Computed values

We ran r²SCAN on Fe on C's site in C (Fd-3m) (net spin 0 μB at charge 0 and 1 μB at charge -1) (remark: this method missed its lab check) and found that its (0/-) acceptor level above the valence band is 3.60 eV and its (0/-) acceptor level below the conduction band is 0.76 eV.

We ran B3LYP-D4/C-PCM on the second transition state in the aqueous cleavage of the Si-Ge bond of Si(OSiH3)3-GeH3 (a cluster model of SiGe under its native oxide) by water (3 further explicit waters, in pure water, associative path; at this point: Si-Ge breaks and H transfer) and found that its length of the Si–Ge bond to the leaving group is 3.091 Å and its magnitude of the imaginary wavenumber is 131 cm^-1.

When an isolated He⁰–As⁰ atom pair (lowest electronic state found, classical scattering by the repulsive part of the potential, by centre-of-mass energy) is calculated with scalar-relativistic r²SCAN (remark: not checked against measurements), the cross section for momentum transfer at an energy of 100 eV is 1.37 Å², the cross section for momentum transfer at an energy of 300 eV is 0.659 Å², the cross section for momentum transfer at an energy of 1000 eV is 0.247 Å² and the cross section for momentum transfer at an energy of 3000 eV is 0.0892 Å².

We ran scalar-relativistic Hartree-Fock on an isolated Ga⁰–In⁰ atom pair (lowest electronic state found, head-on collision, by centre-of-mass energy) (remark: not checked against measurements) and found that its apsis of the collision at 1000 eV is 0.634 Å and its apsis of the collision at 3000 eV is 0.4574 Å.

We ran r²SCAN+rVV10 on tetragonal (P42/nmc) HfO2 with Ni on 3.12% of the cation sites and compensating vacancies on 1.56% of the O sites (stress-free, one quasi-random Hf31NiO63 cell) (remark: the tetragonal cell is distorted, and is tetragonal only on average; the atoms moved further after the cell was relaxed, which leaves some stress) and found that its effective number of nearest neighbors of Ni is 4.6, its mean bond length of nickel atoms is 2.035 Å, its effective number of nearest neighbors of Hf is 6.6, its mean bond length of hafnium atoms is 2.128 Å, its effective number of nearest neighbors of O is 3.3 and its mean bond length of oxygen atoms is 2.128 Å.

We ran RPBE//rev-vdW-DF2 on the reaction SiHF2* → SiHF* + F* on Si-terminated MnP-type RhSi(011) (axes b < a < c) (remark: not checked against measurements) and found that its reaction energy with each species adsorbed separately is -0.19 eV.

We ran PBEsol on r²SCAN geometries on dissolved Cu in Re (P63/mmc) (remark: the same calculation in r2SCAN missed its lab check on differences between solutes) and found that its equilibrium vacancy-mechanism diffusion activation energy Q, measured from its lowest-energy site is 5.16 eV.

When an In atom (bonded to 6 O; 2.77 Å from the defect) at interstitial H (charge +1; as a hydroxyl; nearest metals Ga at 2.3 Å, Ga at 2.7 Å, In at 2.8 Å, Zn at 2.9 Å and In at 3.0 Å) in a-InGaZnO$_{4}$ model prepared by cooling at 3 K/ps is calculated with r²SCAN (remark: not checked against measurements; a learned potential made the glass; includes a lasting rearrangement of the glass; without the cell's charged background, about 0.2 eV higher per unit of positive charge; with the core hole its sign may differ), the initial-state ΔBE(In 1s) vs. the In mean in the defect-free film is 0.04 eV and the In 1s BE shift (initial state only, same atom, defective minus pristine) is 0.29 eV.

We ran r²SCAN on H trapped at a vacancy of Ir in IrAl (Pm-3m) (H next to 1 Ir and 4 Al, including the vacancy's formation, H taken from H2 gas, removed Ir referred to the pure element) (remark: not checked against measurements; the real crystal is probably full of vacancies, unlike this ideal one) and found that its energy of solution ΔE$_{sol}$ (ZPE not included) is 1.40 eV and its E$_{sol}$ (with ZPE) is 1.48 eV.

We ran r²SCAN+rVV10 on wurtzite-structure AlN with 8.33% of its cation sites occupied by Lu ((0001) film at -3% biaxial strain, one quasi-random Al44Lu4N48 cell) (remark: not checked against measurements) and found that its longitudinal wave velocity along the c axis at constant electric displacement is 9.96 km s⁻¹.

When a Si atom (in C6H15O3Si; bonded to 3 O, and to O of the surface) of reacted Si(OEt)4 (split into C6H15O3Si (on O) and C2H5O (on Si)) on dried amorphous SiO2, with strained, exposed Si and 1.4 free OH per nm² (coverage 0.69 per nm²) is calculated with HSE06 ΔSCF on r²SCAN+rVV10 geometries (remark: not checked against measurements; one small patch, and a learned potential made the glass; the surface is metastable, as it has a lower form; other products may be lower), the core-level Si 2p3/2 binding-energy shift (relative to Si bonded to 4 O in gaseous Si(OEt)4) is 0.75 eV.

We ran rev-vdW-DF2//r²SCAN+rVV10 on a neutral Si atom on Ga's site in clean GaAs(001)-β2(2×4) (2.55 nm² cell) (remark: r2SCAN+rVV10 missed its lab check; the reference has a trapped carrier, so it depends on that one's depth) and found that its segregation energy from the sixth atomic layer to the second atomic layer (a fourfold site) (negative if favourable) is -0.22 eV and its segregation energy from the sixth atomic layer to the second atomic layer (a threefold site) (negative if favourable) is -0.03 eV.

When the gas-phase electron-impact dissociative ionization ScBr$_{2}$(NH$_{2}$) + e⁻ → NH$_{2}$⁺ + ScBr$_{2}$ + 2e⁻ is calculated with ωB97M-V//ωB97X-D3(BJ) (remark: not checked against measurements; unsure, as CCSD(T) disagrees), the E$_{th}$ (thermochemical, 0 K) is 15.37 eV.

When an isolated Li⁰–Cu⁰ atom pair (lowest electronic state found, the interaction energy over the bare nuclei's repulsion) is calculated with scalar-relativistic r²SCAN (remark: not checked against measurements), the screening function φ(1.3 Å) is 0.00301, the screening function φ(1.4 Å) is 0.00156, the screening function φ(1.5 Å) is 0.000379, the screening function φ(1.6 Å) is -0.000588 and the screening function φ(1.8 Å) is -0.00203.

We ran r²SCAN on Zn on Ga's site at the inversion domain boundary of the type IDB* on (10-10) in GaN (P63mc) (charge -1) (remark: not checked against measurements) and found that its ΔE$_{seg}$ (site adjacent to the fault plane, nearest position, negative = segregation favored) is -0.061 eV.

When MgCp2 adsorbed on Si(110), with one H on each top Si atom (coverage 0.80 per nm², intact) is calculated with HSE06-D3//r²SCAN+rVV10 (remark: not checked against measurements), the adsorbate binding energy E$_{b}$ (more negative = stronger binding) is -0.45 eV.

When gaseous B(AsH3) (name: (arsine)boron) is calculated with ωB97M-V without VV10//ωB97X-D3(BJ) (remark: not checked against measurements), the static electronic polarizability (α$_{xx}$ + α$_{yy}$ + α$_{zz}$)/3 is 10.1 Å^3.

We ran CCSD(T)//ωB97X-D3(BJ) on the Br-loss channel forming GeI$_{3}$⁻ in DEA to gaseous GeBrI$_{3}$ (remark: not checked against measurements) and found that its E$_{th}$ (thermochemical, 0 K) is -0.85 eV.

We ran HSE06 on r²SCAN geometries on an In atom (bonded to 6 O; 2.68 Å from the defect) at interstitial H (charge +1; as a hydroxyl; nearest metals Zn at 2.3 Å, Zn at 2.5 Å, Zn at 2.5 Å, In at 2.6 Å and In at 2.7 Å) in amorphous In-Ga-Zn-O (In:Ga:Zn = 3:1:2) (remark: such values missed their lab check, which had only other elements; a learned potential made the glass) and found that its ¹¹⁵In C_Q is -112 MHz.

When an isolated Fe⁰–Sr⁰ atom pair (lowest electronic state found, spin-unrestricted) is calculated with scalar-relativistic Hartree-Fock (remark: unlike r2SCAN's), the net unpaired electron count at an internuclear distance of 1.6 Å is 4, the net unpaired electron count at an internuclear distance of 1.8 Å is 4, the net unpaired electron count at an internuclear distance of 2 Å is 4 and the net unpaired electron count at an internuclear distance of 2.2 Å is 4.

We ran r²SCAN-D4//ωB97X-D3(BJ) on the gas-phase dissociative ionization e⁻ + InMe2Ph → InMe2⁺ + Ph + 2 e⁻ (remark: not checked against measurements) and found that its E$_{th}$ (thermochemical, 0 K) is 8.76 eV.

We ran ωB97X-D3(BJ) on gaseous SiCl4(NHMe2)⁺ (doublet, in loosely held pieces, cation of: tetrachloro(dimethylamine)silicon) and found that its zero point energy (ZPE) is 2.698 eV.

We ran transition-state theory on rev-vdW-DF2//r²SCAN+rVV10 on the reaction Hf(NMe2)4 → C8H23HfN4* + H* (by C-H scission; Hf(NMe2)4 = tetrakis(dimethylamido)hafnium) at a full inhibitor layer of iodoethane (bound by EtI → C2H4* + I* + ½ H2; 2.5 per nm²), less one molecule per cell, on bare Ru(0001) (1.57 nm² cell, gas at 10 Pa) (remark: not checked against measurements; the inhibitors move aside, over an unknown barrier; with estimated vibrations) and found that its Arrhenius activation energy of the reaction from the adsorbed state at 250 °C is 0.25 eV, its log10 of the rate constant from the adsorbed state in s⁻¹ at 250 °C is 10.7 and its log10 of the fraction of impinging molecules that react at 250 °C is -5.4.

When an extra Ir atom in amorphous TaB2 (relaxed from the largest voids, mean over sites) is calculated with RPBE on r²SCAN geometries (remark: the same calculation in r2SCAN missed its lab check; a learned potential made the glass; other atoms move most in some hops; single hops understate the barrier to diffusion), the activation energy of the lowest-barrier elementary jump is 1.72 eV and the saddle-point energy of the lowest-barrier hop relative to bulk Ir is 1.94 eV.